{"formula": "Ge-substituted Hf₀.₅Zr₀.₅O₂ with the tetragonal P42/nmc structure and an Ge cation fraction of 6.25%", "case": "εxx = εyy = +2% referred to the polar phase's (001) plane, this phase's own lowest-energy orientation, one SQS realization, Hf₁₅Zr₁₅Ge₂O₆₄", "xc": "r²SCAN+rVV10", "remark": "not checked against measurements; the tetragonal cell is distorted, and is tetragonal only on average", "calculated VBM–CBM gap (counting any defect levels) [eV]": 4.67}
{"formula": "SiClF adsorbed on Si-terminated NbSi2(10-12)", "xc": "rev-vdW-DF2", "remark": "this method missed its lab check", "E_form using HF, SiH₄, HCl and H₂ gases as references [eV]": -2.55}
{"formula": "rutile GeO2", "sg": "P42/mnm", "case": "Ag on Ge's site, in its lowest form at each charge", "xc": "hybrid DFT (HSE06)", "remark": "the supercell may bias an open shell's anisotropy; not checked against measurements", "algebraically smallest eigenvalue of Pij, the elastic dipole tensor, in the 0 charge state (positive if the crystal expands) [eV]": 8.4, "P2 (q = 0), elastic dipole tensor eigenvalue with P1 ≤ P2 ≤ P3 (positive for expansion) [eV]": 12.8, "elastic dipole tensor, max. principal value (q = 0, > 0 for expansion) [eV]": 15.8}
{"formula": "decomposition of adsorbed Rh(CH₃C(CH₂)CH₃)Cl₂ to adsorbed RhCl₂ and CH₃C(CH₂)CH₃ species on the Al/Rh-terminated (110) surface of RhAl", "xc": "harmonic transition-state theory on rev-vdW-DF2", "remark": "this method missed its lab check on barriers; no saddle, as the path falls straight to the products", "log10 of the forward rate coefficient in s⁻¹ at 200 °C": 8.9, "log10 of the forward rate coefficient in s⁻¹ at 300 °C": 9.6, "log10 of the forward rate coefficient in s⁻¹ at 400 °C": 10.1, "base-10 logarithm of the per-site reverse rate constant in s⁻¹ at 300 °C and unit coverages": 8.2}
{"formula": "Ta₂N", "sg": "#162", "case": "Cu_{N} defect, most stable of the symmetry-inequivalent sites, chemical-potential limits from the pure elements or the onset of spontaneous vacancies, other compounds neglected", "xc": "optB86b-vdW on r²SCAN geometries", "remark": "not checked against measurements", "solution energy of Cu under Ta-rich conditions, relative to bulk Cu [eV]": 3.29, "solution energy of Cu under N-rich conditions, relative to bulk Cu [eV]": 6.38}
{"formula": "Si(111), with one H on each top Si atom", "case": "etch step (*Si)SiF3 + HF(g) + NH3(g) → *SiH + NH3(g) + SiF4(g) (HF breaking the last Si-Si back bond, with NH3 as the proton's relay; once the site has reacted with 2 HF), 1.15 nm² cell", "xc": "rev-vdW-DF2//r²SCAN+rVV10", "remark": "not checked against measurements", "combined adsorption energy of the two reactant molecules before reaction (negative = exothermic) [eV]": -0.91, "energy of reaction between the separated reactants and the separated products [eV]": -1.59, "energy of the adsorbed products relative to the separated reactants, before desorption [eV]": -1.93, "combined desorption energy of the two gas-phase products [eV]": 0.35}
{"formula": "bare Ru(0001) slab", "case": "reaction HfCp(NMe2)3 → C11H22HfN3* + H* (by C-H scission; HfCp(NMe2)3 = (cyclopentadienyl)tris(dimethylamido)hafnium) at a full inhibitor layer of acetic acid (bound by AcOH → C2H3O2* + ½ H2; 7.6 per nm²), 1.57 nm² supercell", "xc": "optB88-vdW//r²SCAN+rVV10", "remark": "not checked against measurements; from a constrained structure, not a true saddle; the inhibitors move aside, over an unknown barrier", "TS energy relative to separated reactants [eV]": 4.03, "energy barrier with respect to the adsorbed state [eV]": 4.80, "ETS(inhibited) − ETS(uninhibited), each at its best site [eV]": 6.20}
{"formula": "gas-phase dissociative ionization e⁻ + MoO(NMe2)2 → MoO(NMe2) + NMe2⁺ + 2 e⁻", "xc": "ωB97M-V//ωB97X-D3(BJ)", "remark": "not checked against measurements; a ground state's spin is unsure; the ion is taken intact, though it has a lower isomer", "thermochemical threshold Eth(0 K) [eV]": 12.11}